Computed values

CuSr2O4 (I4/mmm, #139) | DFT (PBEsol) | formation energy -1.89 eV per atom
PtZrGeSi (Pmn21, #31) | AM05 | formation energy -0.70 eV per atom
Ti4Ta4Se3S (I4mm) | rev-vdW-DF2 (remark: doubtful: it includes the strain energy of another functional's geometry) | formation energy -0.82 eV per atom
ordered AlP0.2As0.2Sb0.6 (R3m, #160) | r²SCAN+rVV10 | formation energy -0.35 eV per atom
NaNO2 (Amm2, #38) | hybrid DFT (HSE06) | formation energy -0.80 eV per atom; vs experiment: NaNO2 (rhombic, Imm2): formation enthalpy -359 kJ/mol, or -0.93 eV/atom (298 K)
Al3RuTaTi (Amm2, #38) | vdW-DF3-opt1 | formation energy -0.35 eV per atom
Sb3GaS4Te2 (Cm, #8) | hybrid DFT (HSE06) | formation energy -0.15 eV per atom
Mo4HfSe9Te (P3m1, #156) | optB88-vdW | formation energy -0.51 eV per atom